Computed values

## VZr<sub>2</sub>Te<sub>6</sub>, Va<sub>Te</sub><sup>0</sup> (next to 3 Zr) in a sheet, 27 atoms/cell
HISS results
remark: doubtful
total spin magnetic moment of the cell: 5.974 μB

## Mo<sub>2</sub>WSe<sub>6</sub>, Mo<sub>Se</sub><sup>0</sup> (next to 2 Mo and 1 W) in a sheet, 27 atoms/cell
PBEsol results
total spin magnetic moment of the cell: 2 μB
maximum atom-resolved spin moment: 1.492 μB